{"compound": "TiPt3", "system": "(100) film, about 8 Å thick", "method": "GGA-PBEsol", "workfunction [eV]": 4.9}
{"compound": "Hf4InC2Sb", "system": "(11-20) film, about 8 Å thick (on the ordered crystal's own axes), with As for the outermost Sb", "method": "r²SCAN", "workfunction [eV]": 3.7}
{"compound": "Mn-Fe-Pt-Ni compound Mn4FePtNi4", "space_group": "P4mm, no. 99", "system": "(110) slab, 6.1 Å slab", "method": "HSE", "workfunction [eV]": 4.2}
{"compound": "Ti-Pd-Al compound TiPd4Al3", "space_group": "R-3m, no. 166", "system": "(11-20) slab, 8.7 Å slab", "method": "GGA-PBEsol", "workfunction [eV]": 4.6}
{"compound": "ordered WGe0.5Si1.5(100)", "space_group": "P21/m, no. 11", "system": "9.1 Å slab", "method": "GGA-PBEsol", "workfunction [eV]": 4.6}
{"compound": "Mg-Pt compound Mg4Pt3", "space_group": "R-3m, no. 166", "system": "(0001) slab, 14.1 Å slab", "method": "HSE", "workfunction [eV]": 3.3}
{"compound": "Sc-Rh-Au-Cu compound Sc4Rh2AuCu", "space_group": "R-3m, no. 166", "system": "(10-10) slab, 6.6 Å slab", "method": "SOGGA", "workfunction [eV]": 3.4}
{"compound": "Ca2YAu2AgIn3(010)", "space_group": "Amm2, no. 38", "system": "6.8 Å slab", "method": "AM05", "workfunction [eV]": 2.4}
{"compound": "Sc2Cr2CSi2(100)", "space_group": "C2/m, no. 12", "system": "4.2 Å slab", "method": "GGA-PBEsol", "workfunction [eV]": 3.7}
{"compound": "Fe-Pt-Pd-Ni compound FePtPdNi", "space_group": "R3m, no. 160", "system": "(11-20) slab, 5.3 Å slab", "method": "HSE", "workfunction [eV]": 4.4}
{"compound": "MgAg2Cu", "system": "(110) film, about 11 Å thick, with Au for the outermost Ag", "method": "HSE", "workfunction [eV]": 4.2}
{"compound": "barium lanthanum oxide (Ba4LaO5)", "space_group": "I4, no. 79", "system": "(100) slab, 12.8 Å slab", "method": "HSEsol", "workfunction [eV]": 2.4}
{"compound": "Mg-Sc-Cu compound Mg2Sc3Cu", "space_group": "P4/mmm, no. 123", "system": "(110) slab, 9.2 Å slab", "method": "GGA-PBEsol", "workfunction [eV]": 3.5}
{"compound": "MnGeS4", "space_group": "C2/m, no. 12", "system": "free-standing 2D crystal, 1L", "method": "rVV10", "workfunction [eV]": 6.3}
{"compound": "hexagonal MgB2(10-11)", "system": "6.3 Å slab", "method": "GGA-PBEsol", "workfunction [eV]": 3.8}
{"compound": "ZrGe3", "space_group": "Cmcm", "system": "(001) surface, 5.7 Å film", "method": "HLE16", "workfunction [eV]": 5.0}